First-principles data

| formula | space group | theory | total magnetic moment per atom [μ_B/atom] |
|---|---|---|---|
| Cs2PuBr6 | P-3m1 | HISS | 0.44 |